Simulation summary

According to r²SCAN+rVV10//rev-vdW-DF2, the reaction IrO(MeCp)* → Ir(MeCp)* + O* on Ir(100) (remark: the same calculation in rev-vdW-DF2 missed its lab check; an adsorbate's ring lies on the surface, and has nearly left its metal) has an intrinsic activation energy of the surface step, from the adsorbed reactant of 0.56 eV.
According to r²SCAN+rVV10//rev-vdW-DF2, the reaction Rh(acac)3* → Rh(acac)2* + acac* on Rh(111) precovered with 0.6 acac per nm² (1.57 nm² cell, acac: acetylacetonate) (remark: the same calculation in rev-vdW-DF2 missed its lab check on clean surfaces' barriers; an earlier saddle may be higher; the slab's lower magnetic state isn't used) has an intrinsic activation energy of the surface step, from the adsorbed reactant of 1.69 eV.
According to rev-vdW-DF2, the decomposition of surface-bound MoOCl₃ to surface-bound MoCl₃ and O on Mo(110) with 10.7 coadsorbed CO per nm² (1.12 nm² cell) (remark: this method missed its lab check on clean surfaces' barriers; an adsorbed state may be short-lived; it may split as it lands; the saddle has no imaginary mode on a rigid slab; an earlier saddle may be higher) has an intrinsic activation energy of the surface step, from the adsorbed reactant of 0.00 eV.
At the r²SCAN+rVV10//rev-vdW-DF2 level, the reaction Al(C2H5)2(dmap)* → Al(C2H5)(dmap)* + C2H5* on Al-terminated θ-CuAl2(001) (dmap: 1-dimethylamino-2-propoxide) (remark: the same calculation in rev-vdW-DF2 missed its lab check) shows an intrinsic activation energy of the surface step, from the adsorbed reactant of 0.52 eV and a TS energy vs. gas-phase reactant of -1.40 eV.
At the rev-vdW-DF2 level, the reaction Al(CH3CH(CH2)CH3)3* → Al(CH3CH(CH2)CH3)2* + CH3CH(CH2)CH3* on Al-terminated RuAl(100) precovered with 1.9 acac per nm² (1.61 nm² cell, acac: acetylacetonate) (remark: this method missed its lab check on clean surfaces' barriers; the barrier may be too high, as the path starts above the reactants' lowest state; only an estimate, as no saddle converged) shows an intrinsic activation energy of the surface step, from the adsorbed reactant of 1.01 eV.
According to RPBE//rev-vdW-DF2, the surface dissociation step CH₂CH₂NH₂* + * → CHCH₂NH₂* + H* on Co/Si-terminated CoSi₂(110) has an intrinsic activation energy of the surface step, from the adsorbed reactant of 0.96 eV.
According to r²SCAN+rVV10//rev-vdW-DF2, the reaction Ni(CH2CHCH2)(Cp)* → Ni(cyclo[CCHCHCHCH])(CH2CHCH2)* + H* on Ni/Si-terminated NiSi(111) precovered with 2.6 Si per nm² (1.16 nm² cell) (remark: the same calculation in rev-vdW-DF2 missed its lab check on clean surfaces' barriers) has an intrinsic activation energy of the surface step, from the adsorbed reactant of 1.40 eV and a TS energy vs. gas-phase reactant of -0.60 eV.
At the RPBE//rev-vdW-DF2 level, the reaction Ru(C2H5)Cp(CO)2* → RuCp(CO)2* + C2H5* on Ru(0001) precovered with 5.0 C2H5 per nm² (1.59 nm² cell) (remark: the layer rearranges into a higher form than its reference, and a lower one may exist; the search may have missed a lower arrangement of the layer; the reactant is unbound in this method, so this means little) shows an intrinsic activation energy of the surface step, from the adsorbed reactant of 0.59 eV.
According to rev-vdW-DF2, the elementary step CH₂OH* → HCHO* + H* on the Si-terminated (210) surface of HfSi (cell with b < c < a) (remark: this method missed its lab check) has an intrinsic activation energy of the surface step, from the adsorbed reactant of 0.57 eV.
At the r²SCAN+rVV10//rev-vdW-DF2 level, the loss of one Cl ligand from Al(CH₃CH(CH₂)CH₃)Cl₂* to form Al(CH₃CH(CH₂)CH₃)Cl* and Cl* on Ni₂Al₃(101̄1) with Al termination (remark: the same calculation in rev-vdW-DF2 missed its lab check) shows an intrinsic activation energy of the surface step, from the adsorbed reactant of 0.47 eV and a TS energy vs. gas-phase reactant of -2.13 eV.
At the r²SCAN+rVV10//rev-vdW-DF2 level, the bond scission step Si(CH₃)₃(OC(CH₃)(CHC(CH₃)(O)))(ad) → Si(CH₃)₂(OC(CH₃)(CHC(CH₃)(O)))(ad) + CH₃(ad) at the (111) face of Cu (remark: the same calculation in rev-vdW-DF2 missed its lab check) shows an intrinsic activation energy of the surface step, from the adsorbed reactant of 1.75 eV and a TS energy vs. gas-phase reactant of 0.38 eV.
According to RPBE//rev-vdW-DF2, the reaction HfCp(NH)Cl3* → HfCpCl3* + NH* on Hf/N-terminated HfN(100) has an intrinsic activation energy of the surface step, from the adsorbed reactant of 2.25 eV.
At the optB88-vdW//rev-vdW-DF2 level, the reaction Si3H8* → SiH3SiH2* + SiH3* on Si-terminated tetragonal WSi2(112) precovered with 14.5 Si per nm² (1.24 nm² cell) (remark: the same calculation in rev-vdW-DF2 missed its lab check on clean surfaces' barriers; the surface itself rearranges; the layer rearranges into a lower form than its reference; an adsorbed state may be short-lived; the search may have missed a lower arrangement of the layer) shows an intrinsic activation energy of the surface step, from the adsorbed reactant of 1.13 eV.
According to RPBE//rev-vdW-DF2, Ni–I bond cleavage in adsorbed NiI, leaving Ni* and I*, on NiAl(100) with Al termination has an intrinsic activation energy of the surface step, from the adsorbed reactant of 0.28 eV.
According to optB88-vdW//rev-vdW-DF2, the reaction MoO2Cl2* → MoOCl2* + O* on Si-terminated Mo3Si(110) precovered with 3.7 N(CH3)2 per nm² (1.35 nm² cell) (remark: the same calculation in rev-vdW-DF2 missed its lab check on clean surfaces' barriers; the layer rearranges into a higher form than its reference, and a lower one may exist; the search may have missed a lower arrangement of the layer) has an intrinsic activation energy of the surface step, from the adsorbed reactant of 0.56 eV, a TS energy vs. gas-phase reactant of -1.97 eV and a ΔEa,app (covered − clean), with gas-phase reference states of 0.28 eV.
According to RPBE//rev-vdW-DF2, the reaction H2* → 2 H* on Al-terminated Al3Ta(110) precovered with 21.5 H per nm² (1.4 nm² cell) (remark: the barrier may be too high, as the path starts above the reactants' lowest state; the layer rearranges into a higher form than its reference, and a lower one may exist; the layer is metastable) has an intrinsic activation energy of the surface step, from the adsorbed reactant of 1.49 eV, a TS energy vs. gas-phase reactant of 1.51 eV and a ΔEa,app (covered − clean), with gas-phase reference states of 0.43 eV.
At the RPBE//rev-vdW-DF2 level, the reaction Cu(hfac)(vtms)* → Cu(hfac)* + vtms* on Al/Cu-terminated η2-CuAl(001) (axes b < c < a) (hfac: hexafluoroacetylacetonate, vtms: vinyltrimethylsilane, SiC5H12) (remark: it probably has a faster way to split; only an estimate, as no saddle converged) shows an intrinsic activation energy of the surface step, from the adsorbed reactant of 0.27 eV and a TS energy vs. gas-phase reactant of -0.99 eV.
According to optB88-vdW//rev-vdW-DF2, H loss from Ta(NH₂)I₅* to give Ta(NH)I₅* and H* on the N-terminated (101̄1) facet of epsilon-TaN (remark: the same calculation in rev-vdW-DF2 missed its lab check; only an estimate, as no saddle converged) has an intrinsic activation energy of the surface step, from the adsorbed reactant of 0.37 eV.
At the r²SCAN+rVV10//rev-vdW-DF2 level, H transfer from adsorbed CH₃OH to the Si/Ti-terminated C54-TiSi₂(131) surface (unit cell with a < b < c) to give CH₃O* and H* (remark: the same calculation in rev-vdW-DF2 missed its lab check) shows an intrinsic activation energy of the surface step, from the adsorbed reactant of 0.52 eV and a TS energy vs. gas-phase reactant of -0.92 eV.
According to r²SCAN+rVV10//rev-vdW-DF2, the decomposition of SiBrCl* into SiBr* and Cl* over the Mo/Si-terminated (110) facet of MoSi₂ in its tetragonal phase (remark: the same calculation in rev-vdW-DF2 missed its lab check; the saddle is mainly another motion than the bond's breaking) has an intrinsic activation energy of the surface step, from the adsorbed reactant of 0.42 eV.
According to optB88-vdW//rev-vdW-DF2, Mo(HBr)(NH₂)Br* → Mo(NH₂)Br* + HBr* on the Mo/N-terminated β-Mo₂N(001) surface (remark: the same calculation in rev-vdW-DF2 missed its lab check) has an intrinsic activation energy of the surface step, from the adsorbed reactant of 0.11 eV.
According to r²SCAN+rVV10//rev-vdW-DF2, the reaction SiCl* → Cl* + Si* on Si-terminated NiSi2(111) precovered with 15.6 Si per nm² (1.15 nm² cell) (remark: the same calculation in rev-vdW-DF2 missed its lab check on clean surfaces' barriers; the surface itself rearranges; the barrier may be too high, as the path starts above the reactants' lowest state) has an intrinsic activation energy of the surface step, from the adsorbed reactant of 0.97 eV and a reverse barrier height, Eb,rev, from products at infinite separation on the surface of 0.76 eV.
At the r²SCAN+rVV10//rev-vdW-DF2 level, the surface reaction N₂O_ads → NO_ads + N_ads on single-crystal Pt(111) (remark: the same calculation in rev-vdW-DF2 missed its lab check; an earlier saddle may be higher) shows an intrinsic activation energy of the surface step, from the adsorbed reactant of 0.27 eV and a TS energy vs. gas-phase reactant of -0.05 eV.
At the RPBE//rev-vdW-DF2 level, the elementary step *CH₂ → *CH + *H over Sc/Si-terminated ScSi(010) (lattice parameters ordered c < a < b) shows an intrinsic activation energy of the surface step, from the adsorbed reactant of 1.00 eV.